{"formula": "zincblende aluminium arsenide", "xc": "GW (G0W0@PBE)", "computed VBM–CBM gap [eV]": 2.07, "experiment": "band gap = 2.15 eV (zinc blende, 300 K, indirect)"}
{"formula": "SnTe2", "sg": "P63mc", "case": "-3% biaxial strain in the (0001) plane", "xc": "r2SCAN+rVV10", "unit cell dimension a [Å]": 4.033, "c [Å]": 13.50, "crystallographic density D_x [g/cm3]": 6.533, "average distance from each atom to its closest neighbor [Å]": 2.938, "smallest first-neighbour distance of tin [Å]": 2.936, "d_max from Sn to its first coordination shell [Å]": 2.941}
{"formula": "niobium hemicarbide (Nb2C)", "sg": "#62", "xc": "DFT (r2SCAN)", "density of states within about 0.4 eV of the Fermi energy [states/eV per atom]": 0.365}
{"formula": "Ta5Mn4Rh", "sg": "P4/mmm", "xc": "hybrid DFT (HSE06)", "ΔE_f [eV per atom]": 0.21}
{"formula": "Au5Mn2", "sg": "#12", "case": "spin-restricted", "xc": "DFT (PBEsol)", "density of states within about 0.4 eV of the Fermi energy [states/eV per atom]": 1.107, "energy difference ΔE with respect to the ferromagnetically initialised state [meV per Mn atom]": 1224}
{"formula": "C8H16N2O8S2", "sg": "P-1", "case": "at 1.5 GPa", "xc": "rVV10", "remark": "doubtful", "hole effective mass (harmonic mean over directions) [mₑ]": 7.018}
{"formula": "Hf3V2O10", "sg": "R-3m", "xc": "DFT (r2SCAN)", "crystallographic density D_x [g/cm3]": 8.912, "average distance from each atom to its closest neighbor [Å]": 2.085, "unit cell dimension a [Å]": 3.492, "c [Å]": 42.19, "⟨d⟩ from the V site to its 8 NNs [Å]": 2.081}
{"formula": "LiZnSeH", "sg": "R-3m", "xc": "DFT (r2SCAN)", "CBM effective mass [mₑ]": 0.51}
{"formula": "BiAgSiSe4", "sg": "#1", "xc": "DFT (PBEsol)", "remark": "doubtful: the cells may differ in a second way, such as a distortion that only some of them made, so their differences needn't come from the stated change", "computed VBM–CBM gap [eV]": 0.93}
{"formula": "Hf2Ti2NbN5", "sg": "R-3m", "case": "+2.4% biaxial strain in the (0001) plane", "xc": "r2SCAN+SOC", "density of states within about 0.2 eV of the Fermi energy [states/eV per atom]": 0.366}
{"formula": "plutonium dodecaboride (PuB12)", "sg": "#225", "xc": "PBEsol+D3(BJ)-ATM", "total magnetic moment per atom [μB/atom]": 0.32}
{"formula": "Ru2Ag2Co", "sg": "R3m", "xc": "DFT (r2SCAN)", "remark": "doubtful: it includes the strain energy of another functional's geometry", "ΔE_f [eV per atom]": 0.28}
{"formula": "WVTa4", "sg": "#99", "xc": "GAM", "density of states within about 0.4 eV of the Fermi energy [states/eV per atom]": 1.244}
{"formula": "B4P3As", "sg": "#121", "case": "uniaxial strain ∥ [001]: -2%", "xc": "DFT (PBEsol)", "average strain perpendicular to the loading direction [%]": 0.417}
{"formula": "anti-CdI2-type dititanium monoxide", "sg": "#164", "case": "+4.5% shear, axes [0001] and [1-100]", "xc": "TM", "density of states within about 0.2 eV of the Fermi energy [states/eV per atom]": 0.360, "⟨v_F⟩ [10⁵ m/s]": 3.927, "strain energy per atom [meV per atom]": 8.527, "σ_shear [GPa]": 4.915}
{"formula": "chalcopyrite magnesium silicon arsenide", "xc": "r2SCAN0", "E_onset (α = 10 μm⁻¹) [eV]": 3.695, "R(589 nm) [%]": 24.12, "refractive index n (λ = 589 nm)": 2.930, "extinction coefficient κ (λ = 589 nm)": 0.000, "refractive index n (λ = 193 nm)": 2.497, "extinction coefficient κ (λ = 193 nm)": 2.603}
{"formula": "ordered Hf0.5Zr0.5GeO4", "sg": "#111", "xc": "DFT (PBEsol)", "computed VBM–CBM gap [eV]": 1.08}
{"formula": "Al8N4AsP3", "sg": "#8", "xc": "hybrid DFT (HSE06)", "unit cell dimension a [Å]": 11.07, "b-axis length [Å]": 6.864, "c [Å]": 8.317, "crystallographic density D_x [g/cm3]": 3.094, "average distance from each atom to its closest neighbor [Å]": 2.018, "interaxial angle β in the conventional cell [deg]": 131.7}
{"formula": "Fe4PtNi", "sg": "Cmmm", "case": "-1.6% biaxial strain in the (001) plane", "xc": "DFT (PBEsol)", "d_max from Ni to its first coordination shell [Å]": 2.606, "(001) out-of-plane strain [%]": 2.570}
{"formula": "In2CuAg2Ni", "sg": "#156", "xc": "DFT (PBEsol)", "ΔE_f [eV per atom]": 0.00}
{"formula": "MoTa2Ti", "sg": "#221", "xc": "PET-MAD-S 1.6 (machine-learned potential)", "ΔE_f [eV per atom]": -0.11}
{"formula": "LaSiNbO6", "sg": "#163", "xc": "DFT (PBEsol)", "minimum optical phonon frequency ω_min at the Γ point (imaginary modes negative) [cm-1]": 84.56, "direction-averaged optical dielectric constant": 4.465, "n_avg (long-wavelength limit, mean over directions)": 2.113, "n_e − n_o": -0.120}
{"formula": "InNi2La2", "sg": "#127", "case": "biaxial ε_∥ = +2.4%, (100) plane", "xc": "DFT (PBEsol)", "density of states within about 0.2 eV of the Fermi energy [states/eV per atom]": 0.714, "strain energy per atom [meV per atom]": 7.038, "half-trace of the in-plane stress tensor (compression negative) [GPa]": 2.090}
{"formula": "Mo7Nb", "sg": "#123", "xc": "MACE-MPA-0 (machine-learned potential)", "elastic stiffness constant C44 [GPa]": 81.15, "VRH Poisson's ratio": 0.341, "longitudinal sound velocity v_l (polycrystalline) [km/s]": 6.717, "speed of sound (shear waves, polycrystal) [km/s]": 3.297, "Debye temperature (elastic) [K]": 437.7}